First-principles data

At the GGA-PBEsol level, orthorhombic CuIrMg2N2 in Pmmm shows a density of states within about 0.2 eV of the Fermi level of 0.304 states/eV per atom. According to GGA-PBEsol, tetragonal Al4Ti2Zr in I4/mmm has a density of states within about 0.2 eV of the Fermi level of 0.764 states/eV per atom, a shear modulus (Hill average) of 76.18 GPa, a Young's modulus (Hill average) of 187.7 GPa, an elastic constant C11 of 199.2 GPa, an elastic constant C12 of 106.1 GPa and an elastic constant C13 of 61.90 GPa. According to GGA-PBEsol, hexagonal AgCaSb in P63mc has an elastic constant C44 of 37.80 GPa, a Poisson's ratio (Hill average) of 0.262, a longitudinal speed of sound in a polycrystal of 4.060 km/s, a transverse speed of sound in a polycrystal of 2.307 km/s and an elastic Debye temperature of 264.6 K. At the GGA-PBEsol level, hexagonal In4ScLa in P6/mmm (remark: doubtful) shows a density of states within about 0.2 eV of the Fermi level of 0.445 states/eV per atom and a Drude plasma energy (along c) of 2.904 eV. According to MACE-MPA-0 (machine-learned potential), tetragonal PdCaSi in P4/nmm has an elastic constant C44 of 36.20 GPa, a Poisson's ratio (Hill average) of 0.301, a longitudinal speed of sound in a polycrystal of 4.911 km/s, a transverse speed of sound in a polycrystal of 2.621 km/s and an elastic Debye temperature of 316.9 K. According to PBEsol+D3(BJ), trigonal Al3Cu2 in P-3m1 has a density of states within about 0.2 eV of the Fermi level of 0.228 states/eV per atom. At the r²SCAN level, monoclinic LuFCl2 in C2/c shows a volume of 19 Å³ per atom. At the PET-OMat-S (machine-learned potential) level, rhombohedral CuRh3Mg4 in R-3m (remark: without LO-TO splitting) shows a highest zone-center phonon of 310 cm⁻¹. At the r²SCAN level, monoclinic In2S2Se in Cc shows a hole mass (harmonic mean over directions) of 0.717 m_e. According to HISS, monoclinic SnSiGe2 in C2/m has a volume of 24 Å³ per atom. At the HSE06 level, trigonal Y2LaNC2 in P-3m1 ((0001) biaxial strain, ε∥ = +2%, ε⊥ = 0) shows a calculated band gap of 0.0 eV. According to PET-OMat-S (machine-learned potential), tetragonal AgPtY2 in P4/mmm has a volume of 23 Å³ per atom. According to HSEsol+SOC, Ta5Mo in P2/m has a volume of 17 Å³ per atom. At the PET-MAD-S 1.6 (machine-learned potential) level, hexagonal ZnBaOPo in P63mc shows a bulk modulus of 47 GPa. At the HISS level, cubic NbSi in P213 shows a density of states within about 0.2 eV of the Fermi level of 0.274 states/eV per atom. At the WC level, tetragonal PtLa2 in I4/mcm (same cell size and shape as La2Ni) shows a calculated band gap of 0.0 eV. According to GGA-PBEsol, Sc4Al3N7 in R-3m (remark: without LO-TO splitting) has a highest zone-center phonon of 739 cm⁻¹. According to optB88-vdW, tetragonal CrTi4C4 in I4/m (remark: doubtful: it includes the strain energy of another functional's geometry) has a formation energy of -0.8 eV per atom. At the MACE-MPA-0 (machine-learned potential) level, rhombohedral SnMgCl6 in R-3 shows an elastic constant C44 of 18.98 GPa, a Poisson's ratio (Hill average) of 0.109, a longitudinal speed of sound in a polycrystal of 3.367 km/s, a transverse speed of sound in a polycrystal of 2.230 km/s and an elastic Debye temperature of 247.3 K. According to HSEsol, tetragonal Sn8CoMn3 in P422 has a calculated band gap of 0.0 eV. At the HSE06 level, tetragonal In2Rh in I4/mcm shows a bulk modulus of 28 GPa. At the r²SCAN level, Cu3Au-type PtCu3 shows a volume of 13 Å³ per atom. At the GGA-PBEsol level, orthorhombic CdZn3Te4 in Amm2 (remark: without LO-TO splitting) shows a highest zone-center phonon of 189 cm⁻¹. At the r²SCAN level, TiSe in P-6m2 (on the lattice of TiS) shows a density of states within about 0.2 eV of the Fermi level of 0.160 states/eV per atom and a mean Fermi velocity of 2.571 10⁵ m/s. At the GGA-PBEsol level, cubic AgY2Ga in Fm-3m (same cell size and shape as MgY2Ag) shows a density of states within about 0.2 eV of the Fermi level of 0.787 states/eV per atom and a mean Fermi velocity of 2.575 10⁵ m/s. According to GGA-PBEsol, rhombohedral HfZnO3 in R3c (ε = +1.5% along [1-100], all other strain components zero) has an energy relative to the unstrained cell of 2.393 meV/atom and a uniaxial stress, positive in tension of 4.408 GPa. At the r²SCAN level, monoclinic CdCu2SiS2Te2 in C2 shows a formation energy of -0.4 eV per atom. At the HSE06 level, SnSi3 in Pmma (-2% uniaxial strain along [001]) shows a calculated band gap of 0.0 eV. According to r²SCAN, Ba2SrO3 in Cmcm has a mean electronic relative permittivity of 4.038 and a long-wavelength refractive index (mean over directions) of 2.009. At the SCAN+rVV10 level, cubic manganese aluminum in Pm-3m (biaxial ε∥ = +1%, (111) plane) shows a magnetic moment of 1.7 μB per atom. At the GGA-PBEsol level, triclinic CsHHfF6 in P1 (same cell size and shape as TlHHfF6) shows a calculated band gap of 7.2 eV. At the vdW-DF3-opt1 level, hcp aluminium (under uniaxial strain of +1.6% in the [0001] direction) shows a lowest optical phonon at the zone centre (negative if imaginary) of 125.5 cm⁻¹.